[r2SCAN] Mn occupying Al sites at the coincidence-lattice interface of NiAl(110) against Si-terminated SiC(111) of the 3C polytype, ground-state solute site, one solute per 1.16 nm² of interface, lattice-matched at 10:14 surface cells with a 10.9° twist, SiC strained by 1.4% and -0.6% (remark: an idealized interface, with no sites tried inside the SiC): site volume of the Mn solute from Voronoi tessellation = 13.6 Å^3